[transition-state theory on optB88-vdW//r²SCAN+rVV10] a-HfO2 (6.7 OH/nm²), (cyclopentadienyl)tris(dimethylamido)hafnium adsorbed on a full inhibitor layer of 2,2,6,6-tetramethyl-3,5-heptanedione (enol) (bound by Hthd + OH* → C11H19O2* + H2O; 1.7 per nm²), less one molecule per cell,, lateral cell area: 1.19 nm² (remark: not checked against measurements; one patch of a glass that a learned potential made; with estimated vibrations): Arrhenius activation energy for molecular desorption (250 °C) = 1.33 eV, lg(k_des/s⁻¹), molecular desorption, T = 150 °C = 3.2, lg(k_des/s⁻¹), molecular desorption, T = 250 °C = 6.3, lg(k_des/s⁻¹), molecular desorption, T = 350 °C = 8.3
[r²SCAN] ruthenium (Ru) [P6_3/mmc], (0001) cleavage with Ca replacing Ru atoms at the fracture plane, 1 Ca per 4 primitive in-plane unit cells (planar density 3.95 × 10¹⁴ cm⁻²), electrically neutral cell, fracture plane between layers initially 2.13 Å apart: decohesion stress at 0.25 Å opening without atomic relaxation = 25.0 GPa, decohesion stress at 0.45 Å opening without atomic relaxation = 31.0 GPa, decohesion stress at 0.58 Å opening without atomic relaxation = 31.7 GPa, decohesion stress at 0.65 Å opening without atomic relaxation = 31.5 GPa, decohesion stress at 0.9 Å opening without atomic relaxation = 28.5 GPa, decohesion stress at 1.4 Å opening without atomic relaxation = 18.7 GPa
[r²SCAN with semicore states] In-Ga-Zn oxide (amorphous, 2:1:3 metal atomic ratio), O atom (bonded to 2 In and 2 Zn at 2.01 to 2.23 Å) (the higher in coupling of 2 such), pristine, quenched model 2 (remark: such values missed their lab check; a learned potential made the glass): ¹⁷O quadrupolar coupling constant C_Q = 3.42 MHz
[r²SCAN+rVV10] indium phosphide (InP), interstitial Ta (remark: this charge state isn't settled): distance between Ta and its nearest neighbor P in the +5 charge state = 2.41 Å, distance between Ta and its nearest neighbor P in the +4 charge state = 2.40 Å, distance between Ta and its nearest neighbor P in the +2 charge state = 2.38 Å, distance between Ta and its nearest neighbor P in the +1 charge state = 2.36 Å
[r²SCAN] Ta at the Σ11 symmetric tilt grain boundary of bcc Mo with boundary plane (332) and tilt axis [1-10], substitutional at the most open Mo site, one solute per 0.93 nm² (remark: this method missed its lab check): impurity segregation energy with respect to the substitutional position in bulk Mo (negative = attractive) = -0.11 eV
[r²SCAN+rVV10] PH3 on clean Cu(111), intact molecule, surface coverage 1.14 nm^-2 (remark: this method missed its lab check): ΔE_ads (negative means binding) = -0.97 eV
[rev-vdW-DF2//r²SCAN+rVV10] amorphous-phase HfF4, reaction Hf* + 4 F* + 3 HI(g) → Hf vacancy + HfFI3(g) + 3 HF(g) at a top Hf atom (originally bonded to 6 F), lateral cell area of 1.39 nm² (remark: r2SCAN+rVV10 missed its lab check on which materials etch; one site of one small amorphous model): net reaction energy per atom removed = 3.31 eV
[ωB97M-V without VV10//ωB97X-D3(BJ)] gaseous SiEt(NMe2)3, name: tris(dimethylamino)(ethyl)silane: dipole moment μ = 0.40 D
[HSE06-D3(BJ)//r²SCAN+rVV10] H/Si(100)-(2×1) at one H per dimer atom, reaction Ru(tmm)(CO)3 → Ru(tmm)(CO)2* + CO (Ru(tmm)(CO)3 = tricarbonyl(trimethylenemethane)ruthenium), lateral cell area: 1.18 nm² (remark: not checked against measurements): reaction energy with the products still adsorbed, referenced to the separated reactants = 0.12 eV, reaction energy from the separated reactants to the separated products = 0.35 eV, gaseous product desorption energy = 0.23 eV
[r²SCAN+rVV10] polar o-Hf0.5Zr0.5O2 with 3.12% of the cations replaced by Zn and 1.56% of the O sites left vacant as compensation, (111) film, -2% epitaxial strain, one Zr16Hf15ZnO63 SQS supercell (remark: not checked against measurements): mean static dielectric constant at fixed strain = 22.3, static relative permittivity εr along the film normal at constant strain = 23.5, average ion-clamped dielectric constant ε∞ = 4.87, εa at fixed strain (static, long axis) = 19.1, low-frequency dielectric constant along [010], clamped cell = 22.9, static k value along the polar c axis at fixed strain = 24.8
[ωB97X-D3(BJ)] gaseous TiF4(thf)⁻, doublet, anion of: tetrafluoro(tetrahydrofuran)titanium: Hirshfeld charge q(Ti) = 0.41 e, least positive Hirshfeld partial charge among the fluorine atoms = -0.38 e, maximum Hirshfeld partial charge among the F atoms = -0.34 e, Hirshfeld charge on the tetrahydrofuran ligand = 0.00 e, Hirshfeld spin population on the Ti atom = 0.90, lowest Hirshfeld atomic spin density among the F atoms = 0.01
[scalar-relativistic r²SCAN] Cd + Sb system (two neutral atoms in free space), lowest potential curve found, separated-atom asymptote set to zero (remark: not checked against measurements): potential energy of interaction with the atoms 0.35 Å apart = 9158.8 eV, potential energy of interaction with the atoms 0.4 Å apart = 6356.7 eV, potential energy of interaction with the atoms 0.45 Å apart = 4616.7 eV, potential energy of interaction with the atoms 0.5 Å apart = 3439.4 eV, potential energy of interaction with the atoms 0.6 Å apart = 1957.2 eV, potential energy of interaction with the atoms 0.7 Å apart = 1132.1 eV
[transition-state theory on r²SCAN+rVV10] a-SiC:H (42 at.% H, Si40C44H60), reaction Si-Si + H2O → Si-OH + H-Si of one molecule with one Si-Si bond, at one 2.39 Å bond picked for a low transition state, with the attacked Si bonded to 2 C and 2 Si, and the leaving Si to 1 H, 2 C and 1 Si at angles of 98°, 116° and 116° to the bond (remark: not checked against measurements; the glass is a bond-switching model; no tunnelling or back reaction): pre-exponential factor including the ZPE term at 900 °C (log10 of the value in s⁻¹) = 11.1
[RPBE + transition-state theory with r²SCAN vibrations] niobium disilicide (NbSi2) [P6_222], off-stoichiometric, +0.2 at.% Si (remark: the same calculation in r2SCAN missed its lab check on diffusion in compounds; a lower path may exist): local Arrhenius slope −kB ∂ln D/∂(1/T) at 300 °C for net-transport, non-tracer D of Nb within the basal plane = 4.13 eV, log10 of the mass-transport (not tracer) diffusion coefficient of Nb in cm²/s at 100 °C in the basal plane = -59.4, log10 of the mass-transport (not tracer) diffusion coefficient of Nb in cm²/s at 300 °C in the basal plane = -39.7, log10 of the mass-transport (not tracer) diffusion coefficient of Nb in cm²/s at 400 °C in the basal plane = -34.3
[binary-encounter-Bethe (BEB) theory on Hartree-Fock orbitals with an ωB97M-V threshold] gaseous RhH2Cl, name: chlorodihydridorhodium (remark: not checked against measurements; Hartree-Fock's electronic state may differ from DFT's; a species has a lower, rearranged form): 70 eV total electron ionisation (EI) cross-section = 9.73 Å², 100 eV total electron ionisation (EI) cross-section = 9.48 Å², 200 eV total electron ionisation (EI) cross-section = 7.61 Å², 500 eV total electron ionisation (EI) cross-section = 4.53 Å², 1000 eV total electron ionisation (EI) cross-section = 2.76 Å²
[r²SCAN with HSE06 band edges] ordered Sc0.125Al0.875N [Cm], Ru-on-Al substitution, chemically ordered alloy, 2a site, 4 N neighbors, mean bond length 1.91 Å, elemental reservoirs (remark: not checked against measurements): defect formation enthalpy with the Fermi energy at midgap = 6.08 eV, most stable charge state with the Fermi level at midgap = 1 e
[RPBE on rescaled rev-vdW-DF2 geometries] Si/Ti-terminated Ti5Si3(0001) with one Ti atom 3.8 Å below the surface replaced by Al (remark: the same calculation in rev-vdW-DF2 missed its lab check on pure metals; not fully relaxed): E_f(Al_Ti) with respect to solid Al and Ti = 1.04 eV
[rev-vdW-DF2//r²SCAN+rVV10] dimerized Si0.5Ge0.5(100)-(2×1) with all dimer atoms singly capped by hydrogen, etch step (*GeH)(*Si)2SiF + HF(g) + H2O(g) → (*Si)2SiF2 + *GeH2 + H2O(g) (HF breaking the Si-Ge dimer bond, with H2O as the proton's relay), central Si, starting bonds to F/Si/Si/Ge = 1.62/2.35/2.36/2.46 Å, dissociation of the 2.46 Å bond, 1.22 nm² per cell (remark: not checked against measurements; one random arrangement of the alloy): energy change on co-adsorbing the two unreacted molecules (negative means bound) = -0.79 eV, reaction energy from separated reactants to separated products = -1.35 eV, energy of the adsorbed products relative to the separated reactants = -1.53 eV, E_des of the gaseous product = 0.19 eV
[LAK + Boltzmann transport with a constant mean free path] Al5W [P6_322], after r2SCAN structural relaxation (remark: the same calculation in r2SCAN missed its lab check): ordinary Hall coefficient for B ∥ a and ωcτ ≪ 1 at 295 K (RH < 0 for electrons) = -5.65 ×10⁻¹⁰ m³/C, RH (ordinary, B → 0, B ∥ c, T = 295 K, negative if electron-like) = -0.200 ×10⁻¹⁰ m³/C, low-field ordinary Hall constant at 295 K, averaged over field directions (positive if hole-like) = -3.84 ×10⁻¹⁰ m³/C
[r²SCAN] wurtzite GaN co-doped with Mg (25% of cation sites) and Nb (12.5% of cation sites), zero external stress, random alloy modelled by one Ga30Mg12Nb6N48 SQS, no domain walls (remark: not checked against measurements): elastic stiffness constant C11 = 280 GPa, elastic stiffness constant C12 = 120 GPa, elastic stiffness constant C13 = 99 GPa, elastic stiffness constant C33 = 258 GPa, elastic stiffness constant C44 = 76 GPa
[r²SCAN+rVV10] t-phase Hf0.5Zr0.5O2 (P42/nmc) with 18.8% Eu (cation-site basis) and 4.69% compensating O vacancies (O-site basis), relaxed lattice parameters and positions (zero stress), one Hf13Zr13Eu6O61 SQS, no configurational averaging (remark: the tetragonal cell is distorted, and is tetragonal only on average; nearer to cubic than to tetragonal): ⟨Z*⟩ of Eu = 4.05 e, ⟨Z*⟩ of Hf = 5.25 e, ⟨Z*⟩ of Zr = 5.35 e, ⟨Z*⟩ of O = -2.66 e
[PBE0-D3(BJ) on r²SCAN+rVV10 geometries] amorphous phase of GeO2, reaction Ge-O + HF → Ge-F + H-O of one molecule with one Ge-O bond, for one 1.77 Å Ge–O bond selected for low product energy, attacked Ge coordinated by 4 O, leaving O by 2 Ge, Ge–O–Ge angle 114° (remark: a learned potential made the glass): calculated band gap at Γ of the host cell before the molecule is added = 5.71 eV, calculated Γ-point electronic gap of the cell in the initial state (molecule in place, not yet reacted) = 5.28 eV, calculated zone-center band gap of the transition-state supercell = 5.67 eV, calculated Γ-point band gap of the product supercell = 5.40 eV
[r²SCAN] amorphous InGaZnO with metal composition In:Ga:Zn = 2:2:1 in atomic ratio (remark: a learned potential made the glass): mean coordination number (CN) of O = 3.41
[LAK on r²SCAN geometries] In-Ga-Zn oxide (amorphous, 5:1:6 metal atomic ratio), O atom (bonded to 1 Ga and 2 Zn; to 1 In, 1 Ga and 1 Zn without the defect; 2.22 Å from the defect) at an O vacancy (charge 0; the missing O was bonded to 1 In, 1 Ga and 2 Zn; nearest metals Ga at 1.5 Å, In at 2.0 Å, Zn at 2.1 Å, Zn at 2.8 Å and Zn at 2.9 Å) (remark: such values missed their lab check; a learned potential made the glass): ¹⁷O quadrupolar coupling constant C_Q = 4.14 MHz